First-principles data

When an O vacancy near the interface of SiO2 on the polar faces of 4H-SiC (model 3) (3.2 Å into the amorphous SiO2 from interface 1, the Si face, (0001), of 4H-SiC against SiO2, at a site bonded to 2 Si) is calculated with r²SCAN (remark: one site in one model; one charge is only metastable; the same calculation in HSE06 missed its lab check), the transition level above valence band of 4H-SiC (+2/0) is -0.50 eV, the transition level above valence band of 4H-SiC (+1/0) is -1.13 eV, the transition level above valence band of 4H-SiC (0/-1) is 5.17 eV, the transition level above valence band of 4H-SiC (0/-2) is 4.18 eV and the transition level above valence band of 4H-SiC (-1/-2) is 3.19 eV.